First-principles data

PBEsol on HSE06 geometries predicts that S on O's site next to interstitial Cu in α-quartz SiO2 in P3221 (charge 0, spin 1/2, about C1 symmetry, nucleus: Cu with 2 O at 2.15 to 2.22 Å, 1 S at 2.22 Å and 1 Si at 2.26 Å, part of the defect and with the most spin) (remark: not checked against measurements; this charge is never the stable one) has a ⁶³Cu quadrupole coupling constant CQ of -16.1 MHz.